| Crystal | Space group | Functional | Result | experiment |
|---|---|---|---|---|
| trigonal Br6 Cs1 Li1 Ti1 | P312 | r2SCAN+rVV10 shifted to the HSE06 gap | ordinary refractive index at 589 nm 2.10; c-axis refractive index at 589 nm 2.02 | - |
| BaB2O4 | R3c | r2SCAN shifted to the HSE06 gap | ordinary refractive index at 589 nm 1.68; c-axis refractive index at 589 nm 1.58 | refractive index 1.67 (β, single crystal, at 589.3 nm, in the basal plane), refractive index 1.54 (β, single crystal, at 1064 nm, along c, 293 K) |
| tetragonal Ge6 Ir4 Y1 | I-42m | r2SCAN | D(EF) with spin-orbit interaction 0.21 per eV per atom | - |
| monoclinic Cu2 S1 Se3 Sn1 Zn1 | Cm | r2SCAN | magnitude of e²qQ/h at the S site 16.8 MHz; S NQR frequency ν_NQR (highest line) 8.59 MHz | - |
| CuGaCrSe4 | P4122 | r2SCAN | Cu 3d partial density of states at the Fermi level per eV per Cu atom 0.69; Ga 4s partial density of states at the Fermi level per eV per Ga atom 0.008; Ga 4p partial density of states at the Fermi level per eV per Ga atom 0.055; Cr 3d partial density of states at the Fermi level per eV per Cr atom 0.31; Se 4p partial density of states at the Fermi level per eV per Se atom 0.65 | - |
| monoclinic Ag8 Al2 Sn1 | C2/m | r2SCAN | Ag–Al nearest-neighbor distance 2.73 Å; Ag–Sn nearest-neighbor distance 2.88 Å | - |
| triclinic Cs2 F12 K1 V3 | P-1 | HSE06 | theoretical smallest valence-to-conduction band separation at the same k-point 3.33 eV | - |
| Hf3Zn2Ga4 | C2/m | r2SCAN | reflectance at 450 nm 47 %; reflectance at 550 nm 49 %; reflectance at 633 nm 51 %; reflectance at 650 nm 51 % | - |
| UGeTe4 | Cmc21 | r2SCAN+rVV10 | ⟨q_Bader⟩(U) 1.66 e; ⟨q_Bader⟩(Ge) 0.24 e; ⟨q_Bader⟩(Te) -0.47 e | - |
| Ti6CrBi2 | P-62m | r2SCAN | Ti 3d partial density of states at the Fermi level per eV per Ti atom 0.88; Cr 3d partial density of states at the Fermi level per eV per Cr atom 0.67; Bi 6s partial density of states at the Fermi level per eV per Bi atom 0.005; Bi 6p partial density of states at the Fermi level per eV per Bi atom 0.090 | - |
| KMgRhCl6 | P312 | r2SCAN+rVV10 shifted to the HSE06 gap | photon energy hν at the 1 per micron onset of direct absorption 3.64 eV; theoretical absorption edge offset above Eg 0.06 eV; photon energy hν at the 10 per micron onset of direct absorption 3.73 eV; direct absorption coefficient at 589 nm 0.00 per μm; ideal PCE at 0.5 μm absorber thickness (direct transitions only) 0.7 % | - |
| BiInS2 | P21/m | r2SCAN+rVV10 | modulus of rigidity (G) 15.8 GPa; tensile modulus 42.7 GPa; Poisson ratio 0.35; ρ_calc 6.10 g/cc; bulk modulus (K) 43.8 GPa; universal elastic anisotropy (AU) 9.0 | - |
| CoPdZn2 | P4/mmm | r2SCAN with spin–orbit coupling | μ_orb of Co (spins ∥ c) 0.065 Bohr magnetons; orbital moment of Co for a-axis magnetisation 0.069 Bohr magnetons | - |
| monoclinic Ba5 Br5 Ir1 | C2/m | r2SCAN+rVV10 | volume per atom 39.9 A^3/atom | - |
| monoclinic Mn1 N6 P2 Pa1 | C2/c | r2SCAN | E_hull 0.0 meV atom⁻¹; E_coh 5.47 eV/atom; ρ_calc 6.56 g/cc; formation energy with SOC -0.970 eV/atom | - |
| RbOsHBr6 | P1 | r2SCAN+rVV10 shifted to the HSE06 gap | n(0) 2.12; ε_inf 4.48; refractive index at 589 nm 2.29; long-wavelength birefringence 0.276; birefringence (λ = 589 nm) 0.566; photon energy hν at the 1 per micron onset of direct absorption 1.57 eV | - |
| rhombohedral B1 F1 Mg2 O3 | R-3c | HSE06 | theoretical band gap Eg 6.20 eV | - |
| cubic Mo1 Rh1 Ta2 | Fm-3m | r2SCAN | volume per atom 16.2 A^3/atom | - |
| tetragonal Ga5 Ir1 U1 | P4/mmm | r2SCAN | occupation n_6d per U atom 3.2; occupied U 6d band center relative to the Fermi level -3.46 eV; occupation n_5f per U atom 3.0; occupied U 5f band center relative to the Fermi level -0.79 eV; occupation n_5d per Ir atom 8.0; occupied Ir 5d band center relative to the Fermi level -3.38 eV | - |
| monoclinic CsInF4·2H2O | C2/c | r2SCAN | single-crystal elastic constant C11 54.1 GPa; single-crystal elastic constant C12 22.5 GPa; single-crystal elastic constant C13 24.8 GPa; single-crystal elastic constant C22 32.4 GPa; single-crystal elastic constant C23 13.6 GPa; single-crystal elastic constant C33 36.2 GPa | - |
| Tl2SrCu2F7 | I4/mmm | r2SCAN | enthalpy of formation -2.32 eV/atom | - |
| tetragonal Al1 Cu2 Mn1 Te4 | I-42m | r2SCAN+rVV10 | Cu–Te nearest-neighbor distance 2.56 Å; Al–Te nearest-neighbor distance 2.63 Å; Mn–Te nearest-neighbor distance 2.68 Å | - |
| tetragonal Ag1 Au1 Zr2 | P4mm | r2SCAN | principal EFG component Vzz at the Ag site -4.57 ×10²¹ V/m²; Ag quadrupolar asymmetry parameter ηQ 0.00 | - |
| Rb2AlHF4 | P4/mmm | r2SCAN | occupation n_2p per F atom 5.8; DOS-weighted average of E − E_VBM over occupied F 2p states -2.96 eV | - |